DFT results

| Compound | Space group | Method | Energy spacing of the two uppermost valence bands [eV] |
|---|---|---|---|
| RbKSiSeS2 | C2/m, monoclinic | r2SCAN+rVV10 | 0.06 |
| YAuSe2 | P-421m | r²SCAN | 0.00 |
| Y2ScAlO6 | P21/c | r²SCAN | 0.01 |
| KTmCdBr6 | P-31c | r2SCAN+rVV10 | 0.00 |
| Fr2PdCl6 | Fm-3m, cubic | r2SCAN+rVV10 | 0.00 |
| K2LiBS3 | C2, monoclinic | r²SCAN | 0.10 |
| Sr3In2(SeO3)6 | R-3c | r²SCAN | 0.00 |
| Cs8As2Te | Immm, orthorhombic | r2SCAN+rVV10 | 0.00 |
| Sn2GeTe3 | Pm, monoclinic | r2SCAN+rVV10 | 0.41 |
| Cs5H3Br2 | C2/m, monoclinic | r2SCAN+rVV10 | 0.19 |
| LiYGe2O6 | C2/c, monoclinic | r²SCAN | 0.07 |
| Na2SnGe2O6(OH)2 | P-1, triclinic | r²SCAN | 0.15 |
| KGa2VO6 | C2/c, monoclinic | r²SCAN | 0.00 |
| Li8As2Se | Immm, orthorhombic | r²SCAN | 0.08 |
| KAgSeF6 | P312 | r²SCAN | 0.00 |
| LuInO3 | P63cm, hexagonal | r²SCAN | 0.00 |